First-principles data

dissociation of adsorbed NbI5 into adsorbed NbI4 and I on the Cl-covered, Si-terminated NbSi2(10-12) surface (7.8 Cl nm⁻²), 1.53 nm² cell | r²SCAN+rVV10//rev-vdW-DF2 (remark: the same calculation in rev-vdW-DF2 missed its lab check on clean surfaces' barriers; the surface itself rearranges; the layer rearranges into a lower form than its reference; an adsorbed state may be short-lived; it may split as it lands; the layer has a lower arrangement that the search missed; counts from the reactant's rearranged layer; the top may be too high, as its layer is in a higher form than the reactant's; no saddle, as the path falls straight to the products; the top lies below the separated reactants or products) | barrier along the proposed path, relative to the adsorbed reactant -0.06 eV
reaction Ir(MeCp)(cod)* + O* → Ir(cyclo[C(CH2)CHCHCHCH])(cod)* + OH* on Ir(100), cod: 1,5-cyclooctadiene | harmonic transition-state theory on r²SCAN+rVV10//rev-vdW-DF2 (remark: the same calculation in rev-vdW-DF2 missed its lab check on barriers; an adsorbate's ring lies on the surface, and has nearly left its metal) | log10 of the backward rate constant in site⁻¹ s⁻¹ at 300 °C and unit coverages -24.8